Computed values

Q: What does r2SCAN+rVV10 give for C14H12N2O4Pb (space group P-1, triclinic)?
A: The elastic constant (C24) is 2.5 GPa, the elastic constant (C25) is -0.4 GPa, the elastic constant (C26) is 0.8 GPa, the elastic constant (C34) is 0.9 GPa, the elastic constant (C35) is 0.9 GPa and the elastic constant (C36) is -0.9 GPa.

Q: What does r2SCAN give for dysprosium tantalate (space group C2/c, monoclinic)?
A: The elastic constant (C46) is -6.0 GPa.

Task: estimate the r2SCAN result for La3CuO (space group Pnma).
Answer: elastic constant (C11) 99.2 GPa, elastic constant (C12) 48.3 GPa, elastic constant (C13) 48.9 GPa, elastic constant (C22) 90.4 GPa, elastic constant (C23) 42.8 GPa and elastic constant (C33) 103 GPa

Task: estimate the r2SCAN+rVV10 result for C4H10BClN2O (space group P-1, triclinic).
Answer: elastic constant (C45) -1.7 GPa, elastic constant (C46) 2.3 GPa and elastic constant (C56) 1.3 GPa

Task: estimate the r2SCAN result for Zr5Co4 (space group C2/m, monoclinic).
Answer: elastic constant (C46) 10.6 GPa

Task: estimate the r2SCAN result for Ba5SrPd4 (space group C2/m).
Answer: elastic constant (C11) 40.3 GPa, elastic constant (C12) 11.4 GPa, elastic constant (C13) 9.9 GPa, elastic constant (C22) 36.6 GPa, elastic constant (C23) 15.8 GPa and elastic constant (C33) 24.5 GPa

Task: estimate the r2SCAN result for Ca2PdN (space group Cmcm, orthorhombic).
Answer: elastic constant (C11) 98.2 GPa, elastic constant (C12) 40.5 GPa, elastic constant (C13) 41.5 GPa, elastic constant (C22) 97.6 GPa, elastic constant (C23) 37.1 GPa and elastic constant (C33) 130 GPa

Task: estimate the r2SCAN result for Sr8Ru3N8 (space group C2/m, monoclinic).
Answer: elastic constant (C11) 108 GPa, elastic constant (C12) 38.9 GPa, elastic constant (C13) 45.6 GPa, elastic constant (C22) 147 GPa, elastic constant (C23) 41.9 GPa and elastic constant (C33) 113 GPa

Q: What does r2SCAN+rVV10 give for Ba2ZrTe4 (space group P21/m, monoclinic)?
A: The elastic constant (C11) is 41.4 GPa, the elastic constant (C12) is 13.0 GPa, the elastic constant (C13) is 22.7 GPa, the elastic constant (C22) is 36.1 GPa, the elastic constant (C23) is 14.0 GPa and the elastic constant (C33) is 52.3 GPa.

Task: estimate the r2SCAN result for half-Heusler HfRhAs (space group F-43m, cubic).
Answer: elastic constant (C11) 226 GPa, elastic constant (C12) 135 GPa and elastic constant (C44) 75.2 GPa

Task: estimate the r2SCAN result for CaYNi8C2 (space group P6/mmm, hexagonal).
Answer: elastic constant (C11) 236 GPa, elastic constant (C12) 148 GPa, elastic constant (C13) 102 GPa, elastic constant (C33) 335 GPa and elastic constant (C44) 61.0 GPa

Q: What does r2SCAN give for ScRhIn4Ga (space group P4/mmm, tetragonal)?
A: The elastic constant (C11) is 148 GPa, the elastic constant (C12) is 38.0 GPa, the elastic constant (C13) is 65.2 GPa, the elastic constant (C33) is 133 GPa, the elastic constant (C44) is 40.6 GPa and the elastic constant (C66) is 26.2 GPa.

Task: estimate the r2SCAN result for C14 Nb2Co3Si.
Answer: elastic constant (C11) 415 GPa, elastic constant (C12) 124 GPa, elastic constant (C13) 113 GPa, elastic constant (C33) 372 GPa and elastic constant (C44) 93.0 GPa

Q: What does r2SCAN give for Co2PtAl3 (space group P4/mmm, tetragonal)?
A: The elastic constant (C11) is 271 GPa, the elastic constant (C12) is 146 GPa, the elastic constant (C13) is 140 GPa, the elastic constant (C33) is 278 GPa, the elastic constant (C44) is 128 GPa and the elastic constant (C66) is 130 GPa.

Task: estimate the r2SCAN result for Y4AlSeS2 (space group P2/m, monoclinic).
Answer: elastic constant (C11) 132 GPa, elastic constant (C12) 42.3 GPa, elastic constant (C13) 48.7 GPa, elastic constant (C22) 132 GPa, elastic constant (C23) 58.9 GPa and elastic constant (C33) 123 GPa

Task: estimate the r2SCAN result for Sc3RhZn2 (space group Cmmm, orthorhombic).
Answer: elastic constant (C11) 166 GPa, elastic constant (C12) 40.9 GPa, elastic constant (C13) 78.5 GPa, elastic constant (C22) 181 GPa, elastic constant (C23) 80.7 GPa and elastic constant (C33) 143 GPa